Task: estimate the r2SCAN+rVV10 result for the (110) surface of FrInO2 (I-42d) (11.2 Å film).
Answer: surface energy per unit area 0.92 J m-2

Q: What does optB88-vdW give for the Y$_2$Sc$_4$Sn$_3$O$_2$ (101) surface (I4/mmm, #139) (thickness t = 12.8 Å)?
A: The DOS within ~0.2 eV of E$_F$ is 0.640 states/eV per atom.